First-principles data

According to DFT (r2SCAN), ZrHfC in C2/m has a formation energy of -0.72 eV per atom.
According to r2SCAN+rVV10, Zn₂As₂O₇ (zinc pyroarsenate) in C2/m has a formation energy of -1.52 eV per atom.
According to DFT (r2SCAN), Hf₅Ge₃ in I4/mcm has a formation energy of -0.68 eV per atom.
According to DFT (r2SCAN), Rh₆VTi₅ in P4/mmm has a formation energy of -0.72 eV per atom.
At the revTPSS level, Ta4NbRe3 in Pmmm shows a formation energy of -0.34 eV per atom.
At the r2SCANh level, Ta₁₆Ba₇RbO₄₈ in P3̄1m shows a formation energy of -3.19 eV per atom.
At the DFT (r2SCAN) level, BaSr2I6 in C2/c shows a formation energy of -1.98 eV per atom.
According to DFT (r2SCAN), Hg₃Cu₆Sb₄S₁₂ in R3 has a formation energy of -0.29 eV per atom.
At the DFT (r2SCAN) level, ZrSiO₄ (zirconium silicate) in F4̄3m shows a formation energy of -3.19 eV per atom. When ZrSiO4 (zircon, I41/amd) is measured, the formation enthalpy is -2033.4 kJ/mol (298 K).
According to DFT (r2SCAN), TbNbO₄ (terbium niobate) in C2/c has a formation energy of -3.48 eV per atom.
According to DFT (r2SCAN), InSc₃S₆ in C2/c has a formation energy of -1.81 eV per atom.
At the DFT (r2SCAN) level, Ga₂Ca₃O₆ in Pmc2₁ shows a formation energy of -2.65 eV per atom.
At the DFT (r2SCAN) level, Na3Pd20P6 in Fm-3m shows a formation energy of -0.53 eV per atom.
According to HSE06+D3, YSbSe₃ in Pnma has a formation energy of -1.21 eV per atom.
At the DFT (r2SCAN) level, HgIr₁₆Hf₁₅La₈ in P4̄m2 (non-spin-polarized) shows a formation energy of -0.87 eV per atom.
According to DFT (r2SCAN), AlAu₃ in Pm3̄m has a formation energy of -0.16 eV per atom.